DFT results

amorphous InGaO_x (In/Ga = 1/5), O atom (bonded to 3 In; 3.94 Å from the defect) at interstitial H (charge +1; as a hydroxyl; nearest metals Ga at 2.5 Å, Ga at 2.5 Å, Ga at 2.7 Å, Ga at 2.8 Å and Ga at 3.1 Å)
functional: r2SCAN meta-GGA
remark: not checked against measurements; a learned potential made the glass; without the cell's charged background, about 0.2 eV higher per unit of positive charge; with the core hole its sign may differ
initial-state O 1s binding energy relative to the average for oxygen in the defect-free film: 0.10 eV
initial-state oxygen 1s core-electron binding energy minus that of the same atom without the defect: 0.07 eV

amorphous indium gallium zinc oxide with an atomic ratio of In:Ga:Zn = 2:1:2, O atom (bonded to 1 Ga and 3 Zn; 1.88 Å from the defect) at an O vacancy holding one H (charge -1; as H on metal; the missing O was bonded to 2 In and 2 Zn; nearest metals Zn at 2.0 Å, In at 2.1 Å, In at 2.3 Å, Zn at 2.4 Å and Ga at 2.7 Å)
functional: r2SCAN meta-GGA
remark: not checked against measurements; a learned potential made the glass; it may ionize in a larger cell; metals trap two of the electrons, and in HSE06 such forms are almost never as stable as charge +1; without the cell's charged background, about 0.2 eV higher per unit of positive charge; with the core hole its sign may differ
initial-state O 1s binding energy relative to the average for oxygen in the defect-free film: 0.24 eV
initial-state oxygen 1s core-electron binding energy minus that of the same atom without the defect: -0.35 eV